| formula | symmetry | method | formation enthalpy [eV per atom] |
|---|---|---|---|
| Hf1 S3 Se1 Ti1 | P3m1, trigonal | r²SCAN+rVV10 | -1.7 |